Simulation summary

Nd2CdO2Se2 [P4_2/nmc, no. 137] | r²SCAN+rVV10 (remark: 4f moments left out) | net spin moment 0.0 μ_B/atom
iron cordierite Fe2Al4Si5O18 | r²SCAN+U (remark: the magnetic order is undecided) | net spin moment 0.0 μ_B/atom
Co2Al3 [P-3m1, no. 164] | r²SCAN (remark: the magnetic order is undecided) | net spin moment 0.2 μ_B/atom
NaSm3Ti2Sb2O14 [P2/c, no. 13] | r²SCAN (remark: 4f moments left out) | net spin moment 0.0 μ_B/atom
Sc4Cr2O9 [P-3c1] | r²SCAN+U | net spin moment 0.0 μ_B/atom
ZrIrAl5 [P4/mmm, no. 123] | r²SCAN | net spin moment 0.0 μ_B/atom
RhCu7 [Fm-3m] | r²SCAN | net spin moment 0.0 μ_B/atom
LiCa2CuN2 [P4_2/mnm, no. 136] | r²SCAN | net spin moment 0.0 μ_B/atom